Compound  Theory  Remark  Result
film of cubic SrF2(111) on cubic Mo(110)  r2SCAN+rVV10  this method missed its lab check  static permittivity of the film's bulk crystal along the normal 6.49; electronic permittivity of the film's bulk crystal along the normal 2.18
PtTe2 on WSe2  HSE06 with r2SCAN's spin-orbit shift  -  calculated lower sheet's gap 1.720 eV; calculated upper sheet's gap 0.646 eV
YRh2 on GaN(0001)  r2SCAN with HSE06 band edges  this method failed its lab check  electron barrier 1.60 eV; hole barrier 1.55 eV
Ir(111)/rutile-structured TiO2(101)  r2SCAN+rVV10  this method failed a lab check: a work of adhesion's change between two substrates  work of separation 1.40 J/m²; work of adhesion (at most twice the metal's surface energy) 1.40 J/m²; contact angle 121 degrees
film of cubic PrMg2(100) on tetragonal AlGaAs2(001) [zincblende (100)]  r2SCAN+rVV10  -  shortest distance across 2.56 Å; interface dipole -1.23 eV
film of cubic Pt(100) on monoclinic HfO2(10-1)  r2SCAN+rVV10  this method failed a lab check: work of separation  work of separation 1.62 J/m²
orthorhombic CsO(011)/cubic SrTiO3(110) junction  r2SCAN+rVV10 with HSE06 band edges  -  valence offset (film less substrate) 2.51 eV; conduction offset (film less substrate) 2.41 eV
a-Lu0.6Ga0.4O1.5 gate dielectric on 4H-SiC  dielectric-dependent PBE0  a learned potential made the glass  calculated insulator gap 5.348 eV
Fm-3m TbAs(100) on Fd-3m ZnGa2O4(100)  r2SCAN+rVV10  this method failed a lab check: work of separation  work of separation 1.89 J/m²
film of hexagonal InGaO3(10-12) on cubic BaS(100)  r2SCAN+rVV10  -  work of separation 0.76 J/m²; shortest distance across 2.47 Å; interface dipole 1.27 eV
Os(0001)/1L GeS  r2SCAN+rVV10  the sheet didn't stay whole  unrelaxed work of separation 2.293 J/m²; spacing 2.233 Å; work function of the contact 5.451 eV; change of vacuum level on adding the sheet -1.427 eV
Ni3Sn4/ZnO(000-1) interface  r²SCAN  -  interface energy 1.03 J/m²
WSeS/MoxW1−xSe2 (x = 0.25) heterobilayer  r2SCAN+rVV10 with HSE06 band edges  -  electron barrier from the lower sheet into the upper -0.384 eV
film of tetragonal CuInS2(110) on cubic CeO2(110)  r2SCAN+rVV10  -  work of separation 1.31 J/m²; shortest distance across 1.95 Å; interface dipole 1.78 eV
CoZn13/α-Ga2O3(0001) interface  r2SCAN with HSE06 band edges  this method failed its lab check  electron barrier 1.06 eV; hole barrier 3.56 eV
film of rhombohedral PdCoO2(0001) on tetragonal La2Pd2O5(110)  r2SCAN+rVV10  this method failed a lab check: work of separation  work of separation 2.34 J/m²